First-principles data

r2SCAN run on PaAu2Sn (No. 194) finished: shear elastic modulus = 30 GPa, Young's modulus (Y) = 83 GPa